We ran r²SCAN+D3(BJ) on monoclinic Ga<sub>8</sub>Te<sub>3</sub>Se<sub>3</sub>S<sub>2</sub> (No. 6) and found that its mean distance from Ga to its 4 nearest neighbours is 2.487 Å. When monoclinic GaAl<sub>2</sub>InPAs<sub>3</sub> (No. 6) is calculated with PBEsol, the mean distance from Ga to its 4 nearest neighbours is 2.436 Å and the mean distance from Al to its 4 nearest neighbours is 2.444 Å.